According to DFT-LDA, Pb3Bi [Pm-3m] has a Coulomb parameter μ of 0.22, a μ* (ħω_ph = 25 meV) of 0.09 and a spin-fluctuation repulsion μs of 0.05.